formula  symmetry  functional  result
Bi3Pt2Sr2  C2/m, no. 12  r2SCAN+rVV10  average volume of strontium atoms by Bader partitioning 19.9 Å^3; average volume of platinum atoms by Bader partitioning 28.9 Å^3; average volume of bismuth atoms by Bader partitioning 30.5 Å^3
BaCaMgF6  P-31c  DFT (r2SCAN)  average volume of barium atoms by Bader partitioning 26.5 Å^3; average volume of calcium atoms by Bader partitioning 11.8 Å^3; average volume of magnesium atoms by Bader partitioning 4.5 Å^3; average volume of fluorine atoms by Bader partitioning 17.5 Å^3
Cr3PdS6  R-3, no. 148  DFT (r2SCAN)  average volume of palladium atoms by Bader partitioning 14.8 Å^3; average volume of chromium atoms by Bader partitioning 9.4 Å^3; average volume of sulfur atoms by Bader partitioning 22.2 Å^3
Ge2OF5  C2/m, no. 12  DFT (r2SCAN)  average volume of germanium atoms by Bader partitioning 7.7 Å^3; average volume of oxygen atoms by Bader partitioning 11.7 Å^3; average volume of fluorine atoms by Bader partitioning 12.8 Å^3
zircon lutetium vanadate  -  DFT (r2SCAN)  average volume of lutetium atoms by Bader partitioning 11.4 Å^3; average volume of vanadium atoms by Bader partitioning 7.4 Å^3; average volume of oxygen atoms by Bader partitioning 14.4 Å^3
Cu4MgCa2Ge3  P-4m2, no. 115  DFT (r2SCAN)  average volume of calcium atoms by Bader partitioning 13.8 Å^3; average volume of magnesium atoms by Bader partitioning 6.7 Å^3; average volume of copper atoms by Bader partitioning 18.4 Å^3; average volume of germanium atoms by Bader partitioning 22.9 Å^3
SnPdBaGe2  I4mm, no. 107  DFT (r2SCAN)  average volume of barium atoms by Bader partitioning 25.9 Å^3; average volume of palladium atoms by Bader partitioning 22.2 Å^3; average volume of tin atoms by Bader partitioning 26.4 Å^3; average volume of germanium atoms by Bader partitioning 21.9 Å^3
PdSe2Cl6  C2/c, no. 15  r2SCAN+rVV10  average volume of palladium atoms by Bader partitioning 19.4 Å^3; average volume of selenium atoms by Bader partitioning 19.6 Å^3; average volume of chlorine atoms by Bader partitioning 29.6 Å^3
RhZr6Ge2  P-62m, no. 189  DFT (r2SCAN)  average volume of zirconium atoms by Bader partitioning 17.4 Å^3; average volume of rhodium atoms by Bader partitioning 25.5 Å^3; average volume of germanium atoms by Bader partitioning 25.7 Å^3
Zn2Pd6La3  Im-3m, no. 229  DFT (r2SCAN)  average volume of lanthanum atoms by Bader partitioning 25.1 Å^3; average volume of palladium atoms by Bader partitioning 19.4 Å^3; average volume of zinc atoms by Bader partitioning 16.8 Å^3
PtGd  Pnma, no. 62  DFT (r2SCAN)  average volume of gadolinium atoms by Bader partitioning 17.4 Å^3; average volume of platinum atoms by Bader partitioning 27.8 Å^3
In2CdLiBr5  Cmc2_1, no. 36  r2SCAN+rVV10  average volume of lithium atoms by Bader partitioning 3.8 Å^3; average volume of cadmium atoms by Bader partitioning 17.3 Å^3; average volume of indium atoms by Bader partitioning 29.5 Å^3; average volume of bromine atoms by Bader partitioning 36.5 Å^3
TaBi2YO8  Cmmm, no. 65  DFT (r2SCAN)  average volume of yttrium atoms by Bader partitioning 12.9 Å^3; average volume of bismuth atoms by Bader partitioning 15.2 Å^3; average volume of tantalum atoms by Bader partitioning 9.3 Å^3; average volume of oxygen atoms by Bader partitioning 14.8 Å^3
Cu2CoLa8  C2/m, no. 12  DFT (r2SCAN)  average volume of lanthanum atoms by Bader partitioning 29.5 Å^3; average volume of cobalt atoms by Bader partitioning 30.1 Å^3; average volume of copper atoms by Bader partitioning 28.6 Å^3
CoMoNb6  I4/mmm, no. 139  DFT (r2SCAN)  average volume of niobium atoms by Bader partitioning 16.7 Å^3; average volume of molybdenum atoms by Bader partitioning 18.8 Å^3; average volume of cobalt atoms by Bader partitioning 15.7 Å^3
TlNiS  P21/c  r2SCAN+rVV10  average volume of thallium atoms by Bader partitioning 27.2 Å^3; average volume of nickel atoms by Bader partitioning 12.7 Å^3; average volume of sulfur atoms by Bader partitioning 21.8 Å^3
ScTiZn2  Fm-3m  DFT (r2SCAN)  average volume of scandium atoms by Bader partitioning 11.6 Å^3; average volume of titanium atoms by Bader partitioning 13.8 Å^3; average volume of zinc atoms by Bader partitioning 21.3 Å^3
Sc4BiPSe2  P2/m  DFT (r2SCAN)  average volume of scandium atoms by Bader partitioning 11.6 Å^3; average volume of bismuth atoms by Bader partitioning 36.1 Å^3; average volume of phosphorus atoms by Bader partitioning 29.5 Å^3; average volume of selenium atoms by Bader partitioning 30.7 Å^3
Ti4SnC2As  P-6m2  DFT (r2SCAN)  average volume of titanium atoms by Bader partitioning 9.4 Å^3; average volume of tin atoms by Bader partitioning 26.3 Å^3; average volume of carbon atoms by Bader partitioning 13.9 Å^3; average volume of arsenic atoms by Bader partitioning 20.9 Å^3
BaIn2P2  P21/c  r2SCAN+rVV10  average volume of barium atoms by Bader partitioning 28.2 Å^3; average volume of indium atoms by Bader partitioning 23.0 Å^3; average volume of phosphorus atoms by Bader partitioning 31.5 Å^3
C15H10ClNO4S  P-1, no. 2  r2SCAN+rVV10  average volume of carbon atoms by Bader partitioning 10.3 Å^3; average volume of hydrogen atoms by Bader partitioning 5.4 Å^3; average volume of oxygen atoms by Bader partitioning 17.4 Å^3; average volume of nitrogen atoms by Bader partitioning 12.6 Å^3; average volume of sulfur atoms by Bader partitioning 5.5 Å^3; average volume of chlorine atoms by Bader partitioning 28.6 Å^3
Nb5Ta2Ti  I4/mmm, no. 139  DFT (r2SCAN)  average volume of titanium atoms by Bader partitioning 12.1 Å^3; average volume of tantalum atoms by Bader partitioning 19.1 Å^3; average volume of niobium atoms by Bader partitioning 18.7 Å^3
Mn8Nb3Ta  P1, no. 1  DFT (r2SCAN)  average volume of tantalum atoms by Bader partitioning 17.0 Å^3; average volume of niobium atoms by Bader partitioning 16.0 Å^3; average volume of manganese atoms by Bader partitioning 13.7 Å^3
BaSr3Sb3  P213  r2SCAN+rVV10  average volume of barium atoms by Bader partitioning 29.1 Å^3; average volume of strontium atoms by Bader partitioning 21.8 Å^3; average volume of antimony atoms by Bader partitioning 53.7 Å^3
WVNbTi  F-43m, no. 216  DFT (r2SCAN)  average volume of titanium atoms by Bader partitioning 11.1 Å^3; average volume of niobium atoms by Bader partitioning 17.1 Å^3; average volume of vanadium atoms by Bader partitioning 12.8 Å^3; average volume of tungsten atoms by Bader partitioning 23.9 Å^3
WCoLaNaO6  P2_1, no. 4  r2SCAN+U  average volume of sodium atoms by Bader partitioning 8.4 Å^3; average volume of lanthanum atoms by Bader partitioning 17.1 Å^3; average volume of cobalt atoms by Bader partitioning 9.0 Å^3; average volume of tungsten atoms by Bader partitioning 8.6 Å^3; average volume of oxygen atoms by Bader partitioning 13.0 Å^3
Rh5In4Sn  P4/mmm  DFT (r2SCAN)  average volume of rhodium atoms by Bader partitioning 17.9 Å^3; average volume of indium atoms by Bader partitioning 15.1 Å^3; average volume of tin atoms by Bader partitioning 15.4 Å^3
PtNiLiO4  Imma, no. 74  r2SCAN+U  average volume of lithium atoms by Bader partitioning 3.3 Å^3; average volume of nickel atoms by Bader partitioning 7.7 Å^3; average volume of platinum atoms by Bader partitioning 12.5 Å^3; average volume of oxygen atoms by Bader partitioning 12.6 Å^3
LaPt2CuZn  I-4m2  DFT (r2SCAN)  average volume of lanthanum atoms by Bader partitioning 20.4 Å^3; average volume of platinum atoms by Bader partitioning 23.5 Å^3; average volume of copper atoms by Bader partitioning 13.8 Å^3; average volume of zinc atoms by Bader partitioning 13.5 Å^3
Nb2Tl5S4Cl9  Immm, no. 71  r2SCAN+rVV10  average volume of thallium atoms by Bader partitioning 30.0 Å^3; average volume of niobium atoms by Bader partitioning 11.7 Å^3; average volume of sulfur atoms by Bader partitioning 22.2 Å^3; average volume of chlorine atoms by Bader partitioning 27.8 Å^3
Tm2BaS4  Pnma, no. 62  r2SCAN+rVV10  average volume of barium atoms by Bader partitioning 25.3 Å^3; average volume of thulium atoms by Bader partitioning 14.4 Å^3; average volume of sulfur atoms by Bader partitioning 29.5 Å^3
Rh8LaCa3  R3m, no. 160  DFT (r2SCAN)  average volume of calcium atoms by Bader partitioning 12.6 Å^3; average volume of lanthanum atoms by Bader partitioning 19.8 Å^3; average volume of rhodium atoms by Bader partitioning 19.7 Å^3